Simulation summary

PBEsol+D3(BJ) predicts that BaLi3P3Sr2 (space group R32, no. 155) (remark: doubtful) has an average ε_∞ of 8.985 and an orientationally averaged refractive index in the long-wavelength limit of 2.998. HLE16 gives KInO2 (space group P63/mmc) an average ε_∞ of 3.202, an orientationally averaged refractive index in the long-wavelength limit of 1.790 and a birefringence (n_e − n_o) of -0.155. r²SCAN predicts that CaHf2O6Pb (space group Imm2, no. 44) has an average ε_∞ of 4.919 and an orientationally averaged refractive index in the long-wavelength limit of 2.218. PBEsol gives Cs2Rb6Se3Te (space group Fmm2, no. 42) an average ε_∞ of 3.511 and an orientationally averaged refractive index in the long-wavelength limit of 1.874. PBEsol predicts that ZrO2 (space group P42/nmc) has an average ε_∞ of 5.588, an orientationally averaged refractive index in the long-wavelength limit of 2.364 and a birefringence (n_e − n_o) of -0.130. When ZrO2 (P42/nmc) is measured, the electronic permittivity is 4.9 (tetragonal, orientation average). When ZrO2 (baddeleyite, P21/c) is measured, the size of the birefringence is 0.07 (single crystal, at 589 nm). When ZrO2 (tetragonal, P42/nmc) is measured, the refractive index is 2.05 (film, visible region, approximate). N12 gives Bi2NaO6Sc (space group R3, no. 146) (+1.5% biaxial strain in the (0001) plane) (remark: doubtful) an average ε_∞ of 6.605 and an orientationally averaged refractive index in the long-wavelength limit of 2.570. PBEsol gives Ge2N8SiSn3 (space group R3m, no. 160) (remark: doubtful) an average ε_∞ of 7.243, a lattice thermal conductivity (κ_xx + κ_yy + κ_zz)/3 at 300 K of 19.44 W/(m·K), a κ_ph(300 K) perpendicular to the c axis of 18.29 W/(m·K), a κ_L along the c axis at 300 K of 21.74 W/(m·K), an isotopically pure lattice thermal conductivity κ_pure at 300 K, averaged over x, y and z of 20.15 W/(m·K) and an orientationally averaged refractive index in the long-wavelength limit of 2.691. r2SCAN+D3(BJ)-ATM predicts that CdCsKO2 (space group C2/m, no. 12) (remark: doubtful) has an average ε_∞ of 3.589 and an orientationally averaged refractive index in the long-wavelength limit of 1.895. SOGGA11 predicts that P2SrZn2 (space group I4/mmm, no. 139) (remark: doubtful) has an average ε_∞ of 11.05 and an orientationally averaged refractive index in the long-wavelength limit of 3.324. r2SCAN+D4 gives InO4Rb2Tl (space group P2/m, no. 10) an average ε_∞ of 4.198 and an orientationally averaged refractive index in the long-wavelength limit of 2.049. PBEsol predicts that Ga3Ge3LuO14Si (space group C2/m, no. 12) has an average ε_∞ of 4.747 and an orientationally averaged refractive index in the long-wavelength limit of 2.179. PBEsol predicts that CdPb2S3 (space group Immm, no. 71) (remark: doubtful: it relaxed to a cell whose proportions differ from the given one's by over 8%) has an average ε_∞ of 14.47 and an orientationally averaged refractive index in the long-wavelength limit of 3.804. r²SCAN predicts that O7Ti2Tl2 (space group C2/m, no. 12) has an average ε_∞ of 4.918 and an orientationally averaged refractive index in the long-wavelength limit of 2.218. PBEsol predicts that CaLi2Na2P2 (space group R-3m, no. 166) (on the lattice of Na2Li2SrP2) (remark: doubtful) has an average ε_∞ of 8.053 and an orientationally averaged refractive index in the long-wavelength limit of 2.838. r²SCAN predicts that Cd3HfMg3O8 (space group C2/m, no. 12) has an average ε_∞ of 3.936 and an orientationally averaged refractive index in the long-wavelength limit of 1.984. r²SCAN predicts that Cs3I4Rb (space group Cmmm, no. 65) (on the lattice of Cs3RbBr4) has an average ε_∞ of 2.961 and an orientationally averaged refractive index in the long-wavelength limit of 1.721.